{"formula": "Zn6SSe5", "sg": "P3m1", "case": "P substituting for S, 1 in 4", "xc": "r2SCAN", "remark": "doubtful", "total magnetic moment per cell [μ_B]": 0.334, "maximum site-projected spin moment [μ_B]": 0.058}
{"formula": "Ga3PAs2", "sg": "P3m1", "case": "neutral phosphorus on the gallium site (site 3 of 6), 36 atoms/cell", "xc": "WC", "total magnetic moment per cell [μ_B]": 0.000, "maximum site-projected spin moment [μ_B]": 0.000}
{"formula": "K2TaNbO6", "sg": "Fm-3m", "case": "Ru substituting for Ta, 1 in 4", "xc": "PBE+U", "total magnetic moment per cell [μ_B]": 3, "maximum site-projected spin moment [μ_B]": 1.673}
{"formula": "cubic BAs", "sg": "F-43m", "case": "neutral boron vacancy, 54 atoms/cell", "xc": "PBE", "remark": "doubtful", "total magnetic moment per cell [μ_B]": 0.174, "maximum site-projected spin moment [μ_B]": 0.015}
{"formula": "RbLaS2", "sg": "R-3m", "case": "neutral lanthanum on the rubidium site, 28-atom simulation cell, -2% equibiaxial strain parallel to (0001)", "xc": "PBEsol", "remark": "doubtful", "total magnetic moment per cell [μ_B]": 0.075}
{"formula": "Al4P3As", "sg": "R3m", "case": "neutral Al vacancy (site 1 of 4), 32-atom cell", "xc": "LDA", "remark": "doubtful", "total magnetic moment per cell [μ_B]": 0.048, "maximum site-projected spin moment [μ_B]": 0.006}
{"formula": "BN", "sg": "P-6m2", "case": "neutral boron vacancy (site 2 of 2), 36 atoms/cell", "xc": "optB88-vdW", "remark": "doubtful: the moment doesn't fit the electron count, so bands are partly filled on this k-mesh", "total magnetic moment per cell [μ_B]": 0.776, "maximum site-projected spin moment [μ_B]": 0.190}
{"formula": "α-quartz SiO2", "sg": "P3_121", "case": "boron incorporated on the silicon sublattice, 1 out of 9", "xc": "PBEsol", "total magnetic moment per cell [μ_B]": 1, "maximum site-projected spin moment [μ_B]": 0.198}
{"formula": "VFeSb", "sg": "F-43m", "case": "neutral iron vacancy, 24 atoms/cell", "xc": "PBEsol", "total magnetic moment per cell [μ_B]": 2, "maximum site-projected spin moment [μ_B]": 0.734}
{"formula": "In3P2As", "sg": "P3m1", "case": "neutral arsenic vacancy, 24 atoms/cell", "xc": "r2SCAN", "remark": "doubtful: the moment doesn't fit the electron count, so bands are partly filled on this k-mesh", "total magnetic moment per cell [μ_B]": 0.564, "maximum site-projected spin moment [μ_B]": 0.039}
{"formula": "CdBe3SSe3", "sg": "R3m", "case": "antimony incorporated on the sulfur sublattice, 1 out of 4", "xc": "r2SCANh", "remark": "doubtful", "total magnetic moment per cell [μ_B]": 1}
{"formula": "stannite-type Cu2ZnSnSe4", "case": "iodine incorporated on the selenium sublattice, 1 out of 20", "xc": "r2SCAN", "remark": "doubtful", "total magnetic moment per cell [μ_B]": 0.250, "maximum site-projected spin moment [μ_B]": 0.032}
{"formula": "LiC", "sg": "Immm", "case": "nitrogen incorporated on the carbon sublattice, -1.5% biaxial strain in the (100) plane, 1/16 doping", "xc": "PBE", "remark": "doubtful", "total magnetic moment per cell [μ_B]": 0.185, "maximum site-projected spin moment [μ_B]": 0.020}
{"formula": "GaAl3O6", "sg": "R3", "case": "Zr substituting for Al (site 3 of 3), 1 in 12", "xc": "LDA", "total magnetic moment per cell [μ_B]": 0.924}
{"formula": "GaN", "sg": "R-3m", "case": "neutral nitrogen self-interstitial, 28 atoms/cell", "xc": "PBEsol", "remark": "doubtful: the moment doesn't fit the electron count, so bands are partly filled on this k-mesh", "total magnetic moment per cell [μ_B]": 0.818, "maximum site-projected spin moment [μ_B]": 0.211}
{"formula": "CsCl-type CsBr", "case": "neutral cesium vacancy, 32 atoms/cell", "xc": "PBE", "remark": "doubtful", "total magnetic moment per cell [μ_B]": 0.407, "maximum site-projected spin moment [μ_B]": 0.026}
{"formula": "NaNO2", "sg": "Imm2", "case": "neutral N vacancy, 32-atom cell", "xc": "PBE", "total magnetic moment per cell [μ_B]": 1, "maximum site-projected spin moment [μ_B]": 0.421}
{"formula": "ordered Hf0.75Zr0.25S2", "sg": "P-3m1", "case": "neutral sulfur vacancy (site 2 of 4), 36 atoms/cell", "xc": "r2SCAN", "remark": "doubtful: the moment doesn't fit the electron count, so bands are partly filled on this k-mesh", "total magnetic moment per cell [μ_B]": 1.845, "maximum site-projected spin moment [μ_B]": 0.266}
{"formula": "ZrSnS4", "sg": "P3m1", "case": "phosphorus incorporated on the sulfur sublattice (site 4 of 4), 1 out of 16", "xc": "PBE+D3(BJ)", "remark": "doubtful", "total magnetic moment per cell [μ_B]": 0.926}
{"formula": "MgZn2O3", "sg": "P63mc", "case": "neutral Zn vacancy (site 1 of 2), 36-atom cell", "xc": "AM05", "remark": "doubtful: the moment doesn't fit the electron count, so bands are partly filled on this k-mesh", "total magnetic moment per cell [μ_B]": 1.854, "maximum site-projected spin moment [μ_B]": 0.337}
{"formula": "pyrite-type CdS2", "sg": "Pa-3", "case": "Sb substituting for S, 1 in 16", "xc": "PBEsol", "remark": "doubtful", "total magnetic moment per cell [μ_B]": 0.369, "maximum site-projected spin moment [μ_B]": 0.060}
{"formula": "ordered Mg0.5Cd0.5Se", "sg": "P3m1", "case": "phosphorus incorporated on the selenium sublattice (next to 1 Cd and 3 Mg), 25% P substitution", "xc": "PBEsol", "remark": "doubtful", "total magnetic moment per cell [μ_B]": 0.150, "maximum site-projected spin moment [μ_B]": 0.121}
{"formula": "In2YAlN4", "sg": "Pm", "case": "cadmium incorporated on the yttrium sublattice, 1 out of 4", "xc": "PBE", "total magnetic moment per cell [μ_B]": 0.927, "maximum site-projected spin moment [μ_B]": 0.137}
{"formula": "Na3As", "sg": "P63/mmc", "case": "neutral H interstitial, 24-atom cell", "xc": "optB88-vdW", "remark": "doubtful: the moment doesn't fit the electron count, so bands are partly filled on this k-mesh", "total magnetic moment per cell [μ_B]": 0.535, "maximum site-projected spin moment [μ_B]": 0.083}